At the r2SCAN level, the (100) surface of Sr4As2O (I4/mmm) (9.7 Å film) (remark: doubtful: it includes the strain energy of another functional's geometry) shows a surface energy of 0.75 J/m². According to PBE+D3(BJ), a sheet of ScNbPS2 (R3m) (2 layers) has a density of states within about 0.2 eV of the Fermi level of 0.435 states/eV per atom. At the r2SCAN level, neutral interstitial H (Hᵢ) in fluorite-type LuH₂ (24-atom host supercell) shows a density of states within about 0.4 eV of the Fermi level of 0.165 states/eV per atom. According to HSE06@PBE, a (110) film of InAs (about 9 Å thick, with P for the outermost As) has an ionization potential of 5.45 eV. According to r2SCAN, Si substituting for C (Si_C) in TaCr₃CN₃ (P3m1) (1/4 substitution) has a substitution energy of 2.86 eV. At the r2SCAN level, Cd₆ZnMgS₃Se₅ (Cm) (remark: doubtful: it includes the strain energy of another functional's geometry) shows an energy of formation of -0.86 eV per atom. According to r2SCAN, the (1 1 0) ZnPtY₂ surface (P4/mmm) (film thickness 10.1 Å) has a surface energy of 1.15 J/m². According to PBE, the (1 1 0) ordered Al₀.₅Ga₀.₅As surface (P4/mmm) (film thickness 8.0 Å) has a work function of 4.87 eV. According to PBEsol, neutral interstitial Cl (Clᵢ) in WK₂Cl₆ (Fm-3m) (36-atom host supercell) has a largest shift of a host atom of 0.106 Å. At the LAK level, SnHfS₄ (Imma) shows a hole mass (harmonic mean over directions) of 0.781 m_e. According to r2SCAN, the (0 1 0) Ta₃CN₂ surface (Cm) (film thickness 5.9 Å) has a calculated band gap of 0.00 eV. According to PBE, the (100) surface of TiNbP2 (Imm2) (9.9 Å film) has a mean distance to the nearest neighbour of 2.462 Å, a distance between the film's outermost nuclei of 8.287 Å and a shortest distance between two atoms of 2.393 Å. At the r²SCAN+rVV10 level, an atomically thin sheet of Ti₂CTe₂ (I4/mmm) (1 layer thick) shows a work function of 4.64 eV. At the PBEsol level, a neutral missing Ni atom (v_Ni) (site 2 of 8) in ordered Ni₂Ge₀.₂₅Si₀.₇₅ (Pm) (24-atom supercell, referenced to the pure elements) shows a defect formation energy of 1.20 eV. According to PBEsol, the (11-20) ordered HgS₀.₂Se₀.₈ surface (R3m) (film thickness 8.6 Å) has a mean distance to the nearest neighbour of 2.563 Å, a distance between the film's outermost nuclei of 7.008 Å and a shortest distance between two atoms of 2.479 Å. According to r2SCAN, the (1 1 0) SnPbTe₂ surface (P4/mmm) (film thickness 6.4 Å) has an electron affinity of 3.29 eV.